α-cristobalite SiO2(101) surface with 4.9 single silanol groups per nm², band of the Si-O stretch of OH bonded to Si (mixed with the bend of OH bonded to Si; antisymmetric Si-O stretch of OH bonded to Si; 5 modes per cell) at the reacting site before the step Si-O-H* + HfCl4 → Si-O-HfCl3* + HCl (earlier: SiCl4 binds at O-H and loses Cl as HCl, then H2O replaces the grafted group's Cl with OH, releasing HCl (three times)), supercell cross-section 1.6 nm²; r2SCAN+rVV10 (remark: such values missed their lab check in r2SCAN+rVV10); ω_harm (intensity-weighted mean) 917 1/cm; harmonic frequency with H replaced by D 925 1/cm
clean p(2×2)-reconstructed Ge(100) surface with asymmetric dimers, band of the symmetric C-H stretch of CH2 bonded to C and N (the lower in wavenumber of 2 such; one mode per cell) at the reacting site after the step Hf(NEtMe)4 → Hf(NEtMe)3* + NEtMe*, supercell cross-section 1.3 nm²; PBEsol (remark: another conformer than in r2SCAN+rVV10; the product may have lower forms); harmonic frequency 2850 1/cm
clean Ir(111) surface, band of the Hf-N stretch of N bonded to two C and Hf (mixed with the rock of CH3 bonded to N; one mode per cell) at the reacting site after the step Hf(NMe2)4 → Hf(NMe2)3* + NMe2*, supercell cross-section 1.0 nm²; r2SCAN+rVV10 (remark: such values missed their lab check in r2SCAN+rVV10; the product may have lower forms); harmonic frequency 521 1/cm; harmonic frequency with H replaced by D 459 1/cm
β-Si3N4(10-10) surface terminated with 4.5 NH2 and 4.5 NH per nm², band of the scissor of NH2 bonded to Si (4 modes per cell) at the reacting site after the step N-H* + HfCl4 → N-HfCl3* + HCl, supercell cross-section 1.3 nm²; PBEsol (remark: such values missed their lab check in r2SCAN+rVV10; the product may have lower forms); ω_harm (intensity-weighted mean) 1508 1/cm
a-InGaZnO4 surface at a coverage of 6.9 OH/nm², gain peak (mostly the O-H stretch of hydrogen-bonded OH bonded to In and Zr) in the infrared difference spectrum (after less before, reacting groups only, field normal to the surface, 20 cm-1 line width) of the step O-ZrCl3* + H2O → O-ZrCl2(OH)* + HCl (earlier: ZrCl4 binds at O-H and loses Cl as HCl), supercell cross-section 1.2 nm²; r2SCAN+rVV10 (remark: such values missed their lab check in r2SCAN+rVV10; one small patch, and a learned potential made the glass; other bonds also changed, which the equation doesn't show; the product may have lower forms); harmonic frequency 3041 1/cm
wurtzite GaN (P63mc), interstitial F next to interstitial F, charge -2, Cs symmetry, local vibrational mode: the highest of 3 found about its light atoms, shared by the defect's F and F, in a phonon gap; RPBE at r2SCAN's lattice (remark: its lab check passed, but had no case like this); harmonic wavenumber for a supercell of 72 lattice sites with single-k-point sampling 449 1/cm
BN (F-43m), S on N's site next to interstitial H, charge 0, C3v symmetry, local vibrational mode: the 2nd highest of 2, a bend or wag of H across its bond to B, 2-fold degenerate; HSE06 at r2SCAN's lattice; harmonic vibrational frequency 1938 1/cm
hydroxylated m-HfO2(-111) (2.3 terminal OH and 2.3 μ-OH per nm²), band of the Hf-O stretch of OH bonded to Hf and In (mixed with the symmetric In-C stretch of CH3 bonded to In; In-O stretch of OH bonded to Hf and In; one mode per cell) at the reacting site after the step O-H* + InMe3 → O-InMe2* + CH4, supercell cross-section 1.3 nm²; r2SCAN+rVV10 (remark: such values missed their lab check in r2SCAN+rVV10; noisy force constants; the product may have lower forms; less sure, as it couples to atoms that were held); harmonic frequency 486 1/cm
bare Ta(110), band of the symmetric Ta-C stretch of CH bonded to two C and two Ta (the lower in wavenumber of 2 such; 2 modes per cell) at the reacting site after the step RuCp2 → Ru(C5H5)* + C5H5*, 1.2 nm² cell; r2SCAN+rVV10 (remark: such values missed their lab check in r2SCAN+rVV10; the product may have lower forms); ω_harm (intensity-weighted mean) 330 1/cm; harmonic frequency with H replaced by D 316 1/cm
zircon-type HfSiO4, H interstitial next to a Ti substitutional on Hf, charge 0, C1 symmetry, local vibrational mode: the 3rd highest of 3, a bend or wag of H across its bond to O, in a phonon gap; PBEsol at r2SCAN's lattice (remark: its lab check passed, but had no case like this); harmonic vibrational frequency 740 1/cm
beta-Ga2O3 (No. 12), H interstitial next to a Zr substitutional on Ga, charge 0, at a 6-fold site of Ga, Cs symmetry, local vibrational mode: the 3rd highest of 3; r2SCAN; harmonic vibrational frequency 1160 1/cm; harmonic wavenumber for a supercell of 80 lattice sites with single-k-point sampling 1159 1/cm; ω_harm (defect H → D) 847 1/cm
W(110), with half a layer of O in threefold hollows (2×1), band of the antisymmetric deformation of CH3 bonded to N (mixed with the umbrella of CH3 bonded to N; 4 modes per cell) at the reacting site after the step SiMe3(NMe2) → SiMe3* + NMe2*, 1.1 nm² cell; r2SCAN+rVV10 (remark: such values missed their lab check in r2SCAN+rVV10; the product may have lower forms); ω_harm (intensity-weighted mean) 1471 1/cm; harmonic frequency with H replaced by D 1075 1/cm
hydroxyl-terminated α-Al2O3(0001) (15.3 μ-OH/nm²), band of the O-H stretch of hydrogen-bonded OH bonded to two Al and Hf (one mode per cell) at the reacting site after the step O-H* + O-Hf(OH)3* → (O)2Hf(OH)2* + H2O (earlier: HfCl4 binds at O-H and loses Cl as HCl, then H2O replaces the grafted group's Cl with OH, releasing HCl (three times)), supercell cross-section 1.4 nm²; r2SCAN+rVV10 (remark: such values missed their lab check in r2SCAN+rVV10; the product may have lower forms); harmonic frequency 3480 1/cm; harmonic frequency with H replaced by D 2533 1/cm
clean (2 × 1) Si(001) surface, gain peak (mostly the symmetric Ge-H stretch of GeH2 bonded to two Ge) in the infrared difference spectrum (after less before, reacting groups only, field normal to the surface, 20 cm-1 line width) of the step Ge2H6(g) → Ge2H5* + H* (at the two atoms of one dimer (bare Ge and bare Ge)), supercell cross-section 2.4 nm²; r2SCAN+rVV10 (remark: the product may have lower forms); harmonic frequency 2099 1/cm
bare Mo(110), band of the umbrella of CH3 bonded to Ga and Mo (one mode per cell) at the reacting site after the step GaMe3 → GaMe2* + Me*, 1.1 nm² cell; rev-vdW-DF2 (remark: such values missed their lab check in r2SCAN+rVV10; the product may have lower forms); harmonic frequency 1163 1/cm
clean Rh(111) surface, band of the antisymmetric Mo-F stretch of F bonded to Mo and Rh (the higher in wavenumber of 2 such; one mode per cell) at the reacting site after the step MoF6 → MoF5* + F*, supercell cross-section 1.0 nm²; r2SCAN+rVV10 (remark: such values missed their lab check in r2SCAN+rVV10; the product may have lower forms); harmonic frequency 495 1/cm
cubic Y2O3 (Ia-3), Si on Y's site next to interstitial O, charge -1, C1 symmetry, local vibrational mode: the 3rd highest of 5 found about its light atoms, mainly a stretch of O-Si; RPBE at r2SCAN's lattice (remark: its lab check passed, but had no case like this); harmonic vibrational frequency 854 1/cm
Ru(0001) with 0.25 ML of O in hcp hollows, (2×2), band of the Ru-C stretch of CH bonded to two C and Ru (mixed with the skeletal bend at CH bonded to two C and Ru; one mode per cell) at the reacting site after the step RuCp2 → Ru(C5H5)* + C5H5*, supercell cross-section 1.0 nm²; rev-vdW-DF2 (remark: such values missed their lab check in r2SCAN+rVV10; another conformer than in r2SCAN+rVV10; the product may have lower forms); harmonic frequency 369 1/cm
4H-SiC (No. 186), B substitutional on Si next to a B substitutional on C, 4H polytype, charge -1, Cs symmetry, local vibrational mode: the only one, mainly a stretch of C-B, in a phonon gap; RPBE at r2SCAN's lattice (remark: its lab check passed, but had no case like this); harmonic vibrational frequency 713 1/cm
wurtzite AlN, vacant N site next to a B substitutional on Al, charge +3, Cs symmetry, local vibrational mode: the highest of 2; r2SCAN; harmonic vibrational frequency 977 1/cm; harmonic local-mode frequency with boron-10 substituted for the defect's boron-11 atom 1005 1/cm
clean Cu(111) surface, band of the symmetric Ru-O stretch of O bonded to three Cu and Ru (mixed with the antisymmetric Cu-O stretch of O bonded to three Cu and Ru; one mode per cell) at the reacting site after the step RuO4 → RuO3* + O*, supercell cross-section 0.9 nm²; r2SCAN+rVV10 (remark: such values missed their lab check in r2SCAN+rVV10; the product may have lower forms); harmonic frequency 569 1/cm
TiN(111) with a full layer of NH in place of the next N layer, band of the N-H stretch of weakly hydrogen-bonded NH bonded to three Ti (4 modes per cell) at the reacting site after the step N-H* + MoO2Cl2 → N-MoO2Cl* + HCl, supercell cross-section 0.9 nm²; PBEsol (remark: such values missed their lab check in r2SCAN+rVV10; an idealized termination; the product may have lower forms); ω_harm (intensity-weighted mean) 3370 1/cm
cubic C (No. 227), H interstitial next to a substitutional S atom, charge -1, Cs symmetry, local vibrational mode: the highest of 3, mainly a stretch of S-H; RPBE at r2SCAN's lattice; harmonic vibrational frequency 3014 1/cm
A-La2O3, N substitutional on O next to a Ge substitutional on La, charge 0, at a 4-fold site of O, C1 but nearly Cs symmetry, local vibrational mode: the highest of 2 found about its light atoms, mainly a stretch of Ge-N; r2SCAN (remark: its lab check passed, but had no case like this); harmonic vibrational frequency 767 1/cm; harmonic vibrational frequency with the defect's ¹⁴N replaced by ¹⁵N 745 1/cm